DFT results

## low quartz (silicon dioxide), Ga dopant on a Si site next to a Mg dopant on a Si site, charge 0, spin 1/2, about C1 symmetry, nucleus: O with 1 O at 1.33 Å and 1 Mg at 2.13 Å, part of the defect and with the most spin
hybrid DFT (HSE06) results
isotropic part of the ¹⁷O hyperfine tensor: -51.5 MHz
anisotropic ¹⁷O hyperfine coupling constant b (A∥ = a + 2b): -114 MHz
oxygen-17 quadrupole coupling constant (QCC): 17.9 MHz
asymmetry parameter η: 0.65
spin density integrated over the atom's Voronoi cell: 0.662 electrons
s contribution to the site's PAW-sphere spin magnetisation: 0.011 electrons

## Sn at the Σ11 (113)[1-10] symmetric tilt grain boundary in fcc Rh, 1.19 solute atoms per nm²
DFT (PBEsol) results
remark: the same calculation in r2SCAN missed its lab check
min. E_seg, E(most stable segregation site) − E(most stable site in bulk Rh): -0.32 eV

## rutile TiO2 with 3 P for Ti and 1 Li for Ti in 16 formula units, lowest arrangement found, stress-free, space group P1, the ideal rutile cell's axes a ≤ b
r²SCAN+rVV10 results
remark: this method missed its lab check; the rutile cell can't hold a distortion that may lower it; the cell is polar, so this may be a frozen ferroelectric's response; undoped rutile TiO2 comes out much too soft
a-axis soft-mode frequency: 82 1/cm
polar soft-mode frequency ω_SM along b: 82 1/cm
frequency of the soft mode polarized along c: 118 1/cm
ratio of the soft-mode dielectric strength to the ionic permittivity along a: 0.12
soft-mode dielectric strength normalised to the sum over all polar phonons (E ∥ b): 0.17
c-axis soft-mode contribution normalized to the c-axis ionic dielectric constant: 0.08

## hydroxylated m-HfO2(001) with 7.6 bridging OH/nm², band of the O-H stretch of hydrogen-bonded OH bonded to two Hf (the higher in wavenumber of 2 such; one mode per cell) at the reacting site before the step O-H* + O-HfCl3* → (O)2HfCl2* + HCl (earlier: HfCl4 binds at O-H and loses Cl as HCl; one surface proton had also moved), 1.1 nm² surface cell
DFT (PBEsol) results
remark: not checked against measurements
IR band intensity per simulation cell (electric field along the surface normal): 3.2 km/mol

## Al2O3/GaN(0001) stack, Ga atom (bonded to 4 N at 1.84 to 1.98 Å; 3.1 Å from the defect's centre; 4.2 Å into the GaN from the interface at the N face (000-1) of GaN) at a Ga vacancy (charge -3; 4.2 Å into the GaN from the interface at the N face (000-1) of GaN) in a stack
r²SCAN ΔSCF on HSE06 geometries results
remark: atoms' shifts narrowly missed their lab check; one small model of the interface; the glass has partly ordered
Ga 2p binding energy shift with respect to the same atom without the defect: -1.42 eV

## amorphous oxide with a metal composition of In:Ga:Zn = 2:3:1, O atom (neighbours Ga at 1.93 Å (which has 4 O), In at 2.22 Å (6 O), Zn at 2.22 Å (4 O), In at 2.34 Å (6 O); 3.91 Å from the defect) at an O vacancy (charge +2; the missing O was bonded to 1 In and 2 Ga; nearest metals In at 1.9 Å, Ga at 2.5 Å, Ga at 2.6 Å, Ga at 3.0 Å and Ga at 3.3 Å)
HSE06 on r²SCAN geometries results
remark: such values missed their lab check; a learned potential made the glass
¹⁷O quadrupolar coupling constant C_Q: 3.10 MHz
electric field gradient asymmetry parameter: 0.62

## reactant complex of the gas-phase reaction Ti(N(CH3)2)4 + cyclo[NHSiH2NHSiH2] → Ti(NHSiH2NHSiH2N(CH3)2)(N(CH3)2)3, singlet; second reactant: a molecular model of a silazane ring of two Si; surface modeled: silicon nitride
ωB97X-D3(BJ) results
separation of the silicon and nitrogen atoms between which the reaction forms a bond: 1.81 angstrom
Si-N Mayer bond order (bond formed by the reaction): 0.84

## amorphous In-Ga-Zn oxide (In:Ga:Zn = 4:1:1), O atom (bonded to 4 In; 2.88 Å from the defect) at an O vacancy (charge +2; the missing O was bonded to 4 In; nearest metals In at 2.0 Å, In at 2.6 Å, In at 2.6 Å, In at 2.7 Å and In at 3.6 Å)
HSE06 on r²SCAN geometries results
remark: such values missed their lab check; a learned potential made the glass; includes a lasting rearrangement of the glass
¹⁷O quadrupolar coupling constant C_Q: -4.20 MHz

## SiH3N(CH3)2* → SiH2N(CH3)2* + H* step on Si-terminated CoSi2(111) at a CO precoverage of 3.6 nm⁻², supercell area of 1.12 nm²
optB88-vdW//rev-vdW-DF2 results
remark: the same calculation in rev-vdW-DF2 missed its lab check on clean surfaces' barriers; any barrier to entering the layer is left out
energy of the activated complex relative to the reactant in the gas phase: -0.40 eV

## amorphous indium-gallium oxide (2:1 In:Ga), O atom (bonded to 3 In; 3.28 Å from the defect) at an O vacancy (charge +2; the missing O was bonded to 4 In; nearest metals In at 2.3 Å, In at 2.3 Å, In at 2.5 Å, In at 2.7 Å and Ga at 3.8 Å)
DFT (r2SCAN) results
remark: such values missed their lab check; a learned potential made the glass
¹⁷O quadrupolar coupling constant C_Q: 4.72 MHz
electric field gradient asymmetry parameter: 0.33

## Ti migration in bulk Ru
RPBE results
remark: the same calculation in r2SCAN missed its lab check
energy difference between substitutional Ti and the most stable state of Ti there: 0.00 eV
energy of the Ti–vacancy complex on Ru sites above the most stable Ti configuration there: 2.60 eV

## Mn_Al at the Σ5 (210)[001] STGB of CsCl-type RuAl, areal solute density 1/1.19 nm⁻²
DFT (PBEsol) results
remark: not checked against measurements
E_seg,min (from a substitutional site in bulk RuAl, negative if bound): 0.00 eV